Experiment gives unstrained Ga2CdSe4 (defect chalcopyrite, I-4) a band gap of 2.43 eV (298 K). According to PBEsol+SOC, Ga2CdSe4 (space group P-42m) (cell parameters taken from MgGa2Se4) has a theoretical bandgap energy of 1.0 eV.